Simulation summary

Compound, Case, Method, Remark, ¹¹⁵In quadrupole coupling C_Q (eQV_zz/h) [MHz]
amorphous InGaZnO4 (cooled at 3 K/ps), "In atom (bonded to 5 O at 2.05 to 2.35 Å), defect-free, quenched sample 5", r2SCAN with semicore states, "such values missed their lab check, which had only other elements; a learned potential made the glass", -317